Computed values

We ran HSE12s on MnAl (110) (space group Pm-3m) (14.4 Å film) (remark: doubtful: it includes the strain energy of another functional's geometry) and found that its γ_surf is 0.77 J/m2.
We ran PBEsol on SrInP (100) (space group P4/nmm) (6.4 Å film) and found that its γ_surf is 0.82 J/m2.
We ran r2SCAN+SOC on Sr3Bi2 (11-20) (space group P-3m1) (14.1 Å film) (remark: doubtful: it includes the strain energy of another functional's geometry) and found that its γ_surf is 0.53 J/m2.
We ran HSE06 on TiTa (100) (space group P4/nmm) (14.7 Å film) (remark: doubtful: it includes the strain energy of another functional's geometry) and found that its γ_surf is 2.02 J/m2.